crystal & symmetry & case & lab value & method & result \\
\hline
CuNiPdO4 & P4_122, #91 & - & - & r²SCAN & ρ 6.63 g/cc; signed distance to the hull of all other phases (positive above) 22 meV per atom; crystal binding energy relative to isolated atoms 4.22 eV per atom; density of states at the Fermi level 0.48 per eV per atom \\
Zr4Cu3 & I4/mmm & no spin & - & r²SCAN & ρ 7.27 g/cc; crystal binding energy relative to isolated atoms 5.02 eV per atom; density of states at the Fermi level 1.329 per eV per atom \\
La4IrTe3 & Cmmm, #65 & - & - & r2SCAN+rVV10 & ρ 7.23 g/cc; signed distance to the hull of all other phases (positive above) 35 meV per atom; crystal binding energy relative to isolated atoms 5.56 eV per atom; density of states at the Fermi level 0.78 per eV per atom \\
KPt5 & P6/mmm, #191 & - & - & r²SCAN & ρ 15.09 g/cc; signed distance to the hull of all other phases (positive above) 32 meV per atom; crystal binding energy relative to isolated atoms 5.00 eV per atom; density of states at the Fermi level 0.79 per eV per atom \\
full-Heusler LiIrGa2 & - & - & - & r²SCAN & ρ 10.27 g/cc; crystal binding energy relative to isolated atoms 4.13 eV per atom; density of states at the Fermi level 0.356 per eV per atom \\
SrAg2In3 & P6/mmm, #191 & - & - & r²SCAN & ρ 7.30 g/cc; signed distance to the hull of all other phases (positive above) 33 meV per atom; crystal binding energy relative to isolated atoms 2.77 eV per atom; density of states at the Fermi level 0.30 per eV per atom \\
CaScAs & I4/mmm, #139 & - & - & r²SCAN & ρ 3.72 g/cc; signed distance to the hull of all other phases (positive above) 14 meV per atom; crystal binding energy relative to isolated atoms 4.12 eV per atom; density of states at the Fermi level 0.47 per eV per atom \\
CsIn5S8 & C2/m, #12 & - & - & r2SCAN+rVV10 & ρ 4.76 g/cc; signed distance to the hull of all other phases (positive above) -4 meV per atom; crystal binding energy relative to isolated atoms 3.66 eV per atom \\
ordered Ba0.125Sr0.875SnF6 & Fm-3m, #225 & - & - & r2SCAN0 & ρ 3.22 g/cc; signed distance to the hull of all other phases (positive above) 16 meV per atom \\
LiFeP & P4/nmm, #129 & - & - & PBEsol & ρ 4.02 g/cc; density of states at the Fermi level 0.51 per eV per atom \\
TiGeTe6 & C2/m & - & TiGeTe6 (monoclinic): density 6.39 g/cm³ (single crystal, 113 K, X-ray density) & r2SCAN+rVV10 & ρ 6.18 g/cc; signed distance to the hull of all other phases (positive above) -13 meV per atom; crystal binding energy relative to isolated atoms 3.34 eV per atom \\
YMg2Si2 & P-3m1, #164 & - & - & r²SCAN & ρ 2.84 g/cc; signed distance to the hull of all other phases (positive above) 132 meV per atom; crystal binding energy relative to isolated atoms 3.73 eV per atom; density of states at the Fermi level 0.40 per eV per atom \\